[r2SCAN] barium hydroxide bromide [Pnma, No. 62]: formation energy = -2.21 eV/atom
[HSE06 with spin–orbit coupling] Zr₂Ni₂GaSb [I4̄2d, No. 122], conduction electrons: Seebeck coefficient at 300 K (doping 1e+18 per cm³) = -521 μV/K, Seebeck coefficient at 300 K (doping 1e+19 per cm³) = -328 μV/K, Seebeck coefficient at 300 K (doping 1e+20 per cm³) = -157 μV/K, Seebeck coefficient at 300 K (doping 1e+21 per cm³) = -38 μV/K